DFT results

ferroelectric orthorhombic hafnium(IV) oxide, complex formed by a Ta atom occupying a Hf lattice site and an Al atom occupying a Hf lattice site (TaHf–AlHf), charge -1, spin 1/2, about C1 symmetry, nucleus: Hf with 7 O at 2.08 to 2.26 Å, 3.36 Å from the atom with the most spin
functional: PBEsol on HSE06 geometries
remark: hardly checked against measurements for such a metal; the electron may be partly the host's own; the isotropic part lacks core polarization
Hf-177 isotropic HFCC: 15.3 MHz
dipolar ¹⁷⁷Hf hyperfine coupling constant T (A∥ = a_iso + 2T): -0.59 MHz